Calculated properties

## reaction Cu(hfac)(cod)* → Cu(cyclo[CH2CH2CHCHCH2CHCHCH])(hfac)* + H* on Al-terminated θ-CuAl2(001) precovered with 21.9 Cu per nm², 1.83 nm² cell, cod: 1,5-cyclooctadiene, hfac: hexafluoroacetylacetonate
optB88-vdW//rev-vdW-DF2 results
remark: the same calculation in rev-vdW-DF2 missed its lab check on clean surfaces' barriers; the barrier may be far too high, as the path may not begin at the reactant's lowest pose; counts from the reactant's rearranged layer; the top may be too high, as its layer is in a higher form than the reactant's; the layer is metastable
energy of the transition state relative to the gas-phase reactant: -1.14 eV

## the reaction RhCl(CO)2* → RhCl(CO)* + CO* on Rh(211) precovered with 5.6 Al per nm², 1.07 nm² cell
r2SCAN+rVV10//rev-vdW-DF2 results
remark: the same calculation in rev-vdW-DF2 missed its lab check on clean surfaces' barriers; the slab's lower magnetic state isn't used
energy of the transition state relative to the gas-phase reactant: -4.78 eV
energy of the transition state less that on the clean surface, both relative to the gas: 0.10 eV

## the reaction HCOOH* → COOH* + H* on Ru(0001) precovered with 5.9 CO per nm², 1.02 nm² cell
optB88-vdW//rev-vdW-DF2 results
remark: the same calculation in rev-vdW-DF2 missed its lab check on clean surfaces' barriers; the barrier may be too high, as the path starts above the reactants' lowest state; any barrier to entering the layer is left out
energy of the transition state relative to the gas-phase reactant: -0.41 eV

## Ir(Me-amd)(CO)₂* → Ir(CH₃NC(CH₃)NCH₂)(CO)₂* + H* on Ir(111) with 23.0 B nm⁻² preadsorbed, 1.61 nm² cell, Me-amd: N,N'-dimethylacetamidinate
optB88-vdW//rev-vdW-DF2 results
remark: the same calculation in rev-vdW-DF2 missed its lab check on clean surfaces' barriers; the surface itself rearranges; the layer rearranges into a lower form than its reference; the search may have missed a lower arrangement of the layer
energy of the transition state relative to the gas-phase reactant: -1.90 eV